Computed values

formula; space group; case; method; remark; result
pristine TiN(100); -; "C atom (bonded to H, C and N; 3.0 Å above the adsorbate-free surface's top heavy atom) of intact adsorbed imidazole, adsorption density 0.86 nm⁻²"; r2SCAN ΔSCF on r2SCAN+rVV10 geometries; "its lab check passed, but had no case like this; the hole is probably overscreened in this small cell"; core-level C 1s binding energy (from the Fermi level, calibrated to one measured line) 286.40 eV
a-Ta2O5 between two TiN(001) contacts; -; "O atom (bonded to 3 Ta at 1.97 to 2.75 Å and 1 Ti at 2.07 Å; 2.1 Å into the amorphous Ta2O5 from the electrode's outer plane) in a stack"; DFT (r2SCAN); one small model of the interface; "Bader charge of O (ground state) -1.29 e; gain of electrons on the atom with a core hole (in the bands within about 1 eV of the Fermi level) -0.01"
the gas-phase oxidative addition RhCl(CO) + CH3CH2I → Rh(C2H5)ClI(CO); -; -; ωB97X-D3(BJ); -; "activation entropy at 298 K and 1 bar (from separated reactants, singlet path) -174.0 J/(mol K); zero-point contribution to the activation enthalpy (from separated reactants, singlet path) 1.2 kJ/mol"
amorphous Si28B6P4O75 (BPSG, 3 B : 2 P : 14 Si); -; reaction B-O + NH3 → B-NH2 + H-O of one molecule with one B-O bond, reacted state of one typical bond of 1.35 Å, first shell of 3 O around the attacked B and 1 B + 1 Si around the departing O, whose bond angle is 149°; r2SCAN+rVV10; the glass is a bond-switching model; "Bader charge of the attacked B 2.39 e; Bader charge of the leaving O -1.50 e; Bader charge of the molecule's N -1.65 e; Bader charge of the transferred H 0.71 e"
amorphous InGaZnO4 quenched at 3 K/ps; -; "Zn atom (bonded to 4 O; 2.88 Å from the defect) at an O vacancy holding one H (charge +1; as H on metal; the missing O was bonded to 2 In, 1 Ga and 1 Zn; nearest metals Ga at 1.6 Å, Zn at 2.0 Å, In at 2.2 Å, In at 2.6 Å and Zn at 3.3 Å)"; DFT (r2SCAN); "such values missed their lab check; a learned potential made the glass"; "quadrupole coupling C_Q of ⁶⁷Zn 16.8 MHz; field-gradient asymmetry η 0.52"
an O vacancy holding one H in amorphous In-Ga-Zn oxide (In:Ga:Zn = 2:3:1); -; mean over 3 sites with 1 In + 2 Ga + 1 Zn around the site; hybrid DFT (HSE06); "a learned potential made the glass; not checked against measurements; the RPA puts such levels lower in energy; some of its traps are shallow in r2SCAN, and may ionise in a larger cell"; "transition level below conduction band (+1/-1) -0.76 eV; transition level below conduction band (+1/-1, after any downhill hop at each charge) -0.79 eV"
non-crystalline In–Ga–Zn oxide with [In]:[Ga]:[Zn] = 4:2:3; -; "In atom (with a share of the trapped electrons; neighbours O at 2.12, 2.13, 2.13 and 2.14 Å; nearest metal In at 2.89 Å; 2.88 Å from the defect) at interstitial H (charge -1; as a hydroxyl; nearest metals Zn at 2.4 Å, Zn at 2.4 Å, Ga at 2.5 Å, Zn at 2.6 Å and Ga at 2.8 Å)"; HSE06 ΔSCF on r2SCAN geometries; "not checked against measurements; a learned potential made the glass; it may ionize in a larger cell; metals trap two of the electrons, and in HSE06 such forms are almost never as stable as charge +1; without the cell's charged background, about 0.2 eV higher per unit of positive charge"; core-level In 3d binding-energy shift (relative to its element's mean in the defect-free film) -0.53 eV
iridium (Ir); Fm-3m, #225; self-supporting film (orientation (110), thickness 1.09 nm), 8-layer slab; PBEsol + non-self-consistent spin-orbit coupling on rescaled r2SCAN geometries; "a lower magnetic state may have been missed; functionals differ widely on its moments"; density of states at the Fermi level 1.25 states/(eV atom)
SiO2/Si(001) (model 4); -; "O atom (bonded to 3 Si at 1.71 to 1.81 Å; 1.7 Å from the defect's centre; 2.8 Å into the amorphous SiO2 from the interface) at a Si dangling bond (backed by three O) (charge +1; 3.4 Å into the amorphous SiO2 from the interface) in a stack"; HSE06 ΔSCF; "atoms' shifts narrowly missed their lab check; one small model of the interface"; core-level O 1s binding-energy shift (relative to the same atom without the defect) 3.09 eV
aqueous H2O2/H3O⁺ oxidation of the Ga-As bond in the GaAs model cluster Ga(OH)2(H2O)-AsH2; -; 3 further explicit waters, etchant at 1 mol/L, its parts already together, an alternative to the lowest path found, one-step oxidation; ωB97M-V/C-PCM//B3LYP-D4; "this method missed its lab check; a closed shell was kept, though an open one is lower; probably too high, as this functional overestimates saddles with a long O-O bond; the metal has fewer neighbors than in many solids, so may react far more easily than its film; the metal may hold too few waters; ωB97M-V's barriers on metals are below measured ones"; Gibbs energy barrier at 25 °C (largest rise from the reactants or any minimum reached first) 132.6 kJ/mol
the gas-phase dissociative electron attachment e⁻ + SnHF → SnH + F⁻; -; -; CCSD(T)//ωB97X-D3(BJ); not checked against measurements; thermochemical threshold energy at 0 K 1.60 eV
bare Ru(0001) surface; -; "reaction [C5H6O2]H* + RuCp2 → [C5H6O2]Ru(C5H5)* + CpH (RuCp2 = bis(cyclopentadienyl)ruthenium) at a full inhibitor layer of acetylacetone (enol) (bound by Hacac → C5H7O2* + ½ H2; 2.5 per nm²), less one molecule per cell,, A = 1.57 nm², P = 10 Pa"; transition-state theory on rev-vdW-DF2//r2SCAN+rVV10; "not checked against measurements; from a constrained structure, not a true saddle; with estimated vibrations"; "log10 of the net rate per site in s⁻¹, ignoring competing reactions (150 °C) -2.8; log10 of the net rate per site in s⁻¹, ignoring competing reactions (250 °C) -2.3; log10 of the net rate per site in s⁻¹, ignoring competing reactions (350 °C) -2.0"
non-crystalline In–Ga–Zn oxide with [In]:[Ga]:[Zn] = 1:3:2; -; Ga atom (bonded to 4 O at 1.81 to 1.93 Å), defect-free, melt-quenched sample 4; r2SCAN with semicore states; "such values missed their lab check; a learned potential made the glass; the sign means little, as η is near 1"; quadrupole coupling C_Q of ⁷¹Ga 18.2 MHz
clean (010)-oriented NiSi surface (Pnma convention, b shorter than a and c); -; Cl atom (bonded to W, and to Ni of the surface) of intact adsorbed WOCl4, adsorption density 0.89 nm⁻²; RPBE ΔSCF on r2SCAN+rVV10 geometries; "not checked against measurements; the thin slab distorts; the surface is metastable, as it has a lower form; at best metastable, as a reacted form is lower"; core-level Cl 2p3/2 binding-energy shift (relative to Cl bonded to W in gaseous WOCl4, after adding the adsorbate-free surface's work function) -2.70 eV
p(2×2) asymmetric-dimer reconstruction of clean Si(100); -; C atom (bonded to 3 H and F) of intact adsorbed CH3F, adsorption density 0.85 nm⁻²; r2SCAN ΔSCF on r2SCAN+rVV10 geometries; less sure, as electrons probably drifted into a level that the hole pulls down; core-level C 1s binding energy (from the vacuum level of the adsorbate-free surface, calibrated to one measured line) 292.38 eV
SiH2I2 on Si-terminated tetragonal MoSi2(112) in the presence of preadsorbed oxygen (12.1 × 10¹⁴ atoms/cm²); -; slab cell with a surface area of 1.24 nm²; rev-vdW-DF2; "the surface itself rearranges; the layer has a lower arrangement that the search missed; may include a further rebuilding of the surface"; "shortest bond from adsorbate I to surface Si 2.89 Å; longest I-Si bond length within the adsorbate 2.52 Å; longest Si-H bond length within the adsorbate 1.49 Å"